First-principles data

Co₂VNbGe₂ in Pm, No. 6 was studied in r²SCAN + spin-orbit coupling, where its valence-band spin splitting equals 0.00 meV and its energy separation of the spin-split conduction bands equals 0.00 meV.
Ru₂Tm₅ in C2/c, No. 15 was studied in r²SCAN, where its imaginary dielectric function ε2 (interband only) at 3 eV equals 17 and its imaginary dielectric function ε2 (interband only) at 5 eV equals 5.7.
Within r²SCAN+rVV10, SrK₂Rb₃Br₆ in C2/m, No. 12 is found to have a cell volume per atom of 39.0 Å³/atom.
LiRhZrO4 in Imma was studied in r²SCAN, where its c-axis electron effective mass equals 0.78 m_0, its electron m* (∥ b) equals 0.89 m_0 and its conduction-band effective mass along a equals 1.0 m_0.
Within r²SCAN, PdCoY₂ in P4/mmm, No. 123 is found to have a principal component of the electric field gradient at the yttrium site of 0.94 ×10²¹ V/m², an EFG asymmetry parameter η at the Y site of 0.00, a principal component of the electric field gradient at the cobalt site of 1.16 ×10²¹ V/m², an EFG asymmetry parameter η at the Co site of 0.00, a magnitude of e²qQ/h at the Co site of 11.8 MHz and a maximum cobalt nuclear quadrupole resonance (NQR) frequency of 2.52 MHz.
Ag₄PdBa₇ in Cm, No. 8 was studied in r²SCAN, where its C11 equals 28.0 GPa, its C12 equals 15.9 GPa, its C13 equals 12.4 GPa, its C22 equals 29.5 GPa, its C23 equals 12.1 GPa and its C33 equals 27.0 GPa.
Y6Ge2Te3Se in C2/m was studied in r²SCAN+rVV10, where its dip position in the reflection spectrum equals 410 nm and its R_min at the reflectivity dip equals 30 %.
IrMgO₄ in P2₁/c, No. 14 was studied in r²SCAN, where its ⟨q_Bader⟩(Mg) equals 1.77 e, its ⟨q_Bader⟩(Ir) equals 2.30 e and its ⟨q_Bader⟩(O) equals -1.02 e.
Within HSE06, CaGdAgS3 in C2/m is found to have a calculated Eg of 1.56 eV.
Within r²SCAN+rVV10, chalcopyrite SnCdAs₂ in I4̄2d, No. 122 is found to have a mean atoms-in-molecules (AIM) basin volume for Cd of 23.4 Å3, a mean atoms-in-molecules (AIM) basin volume for Sn of 25.1 Å3 and a mean atoms-in-molecules (AIM) basin volume for As of 31.6 Å3.
SnPtRuMg in Pmmm, No. 47 was studied in r²SCAN, where its magnitude of e²qQ/h at the Ru site equals 51.3 MHz, its maximum ruthenium nuclear quadrupole resonance (NQR) frequency equals 14.3 MHz, its principal component of the electric field gradient at the tin site equals -12.5 ×10²¹ V/m² and its EFG asymmetry parameter η at the Sn site equals 0.30.
Within r²SCAN+rVV10, BiCdSb in P1̄, No. 2 is found to have a principal component of the electric field gradient at the antimony site of -14.0 ×10²¹ V/m², an EFG asymmetry parameter η at the Sb site of 0.33, a magnitude of e²qQ/h at the Sb site of 183 MHz and a maximum antimony nuclear quadrupole resonance (NQR) frequency of 53.9 MHz.
Within r²SCAN+rVV10, Ca₂Ba₂As₂O in I4/mmm, No. 139 is found to have a bulk modulus of 52 GPa.
Within r²SCAN, CuRh₂Ti₃ in Cmmm, No. 65 is found to have a mean atoms-in-molecules (AIM) basin volume for Ti of 10.0 Å3, a mean atoms-in-molecules (AIM) basin volume for Rh of 20.7 Å3 and a mean atoms-in-molecules (AIM) basin volume for Cu of 16.2 Å3.
Within r²SCAN, GaZn₁₆Sc₂ in R3m, No. 160 (remark: metallic, and in good metals electrons carry most of the heat) is found to have a B/G of 1.62, a vl of 5.02 km s⁻¹, a vt of 2.92 km s⁻¹, an average sound velocity of 3.24 km s⁻¹, a θ_Debye of 392 K and a minimum lattice thermal conductivity of 0.99 W/m-K.
Within r²SCAN, La3Ni8In in R3m is found to have a density of states at the Fermi energy of 0.59 per eV per atom.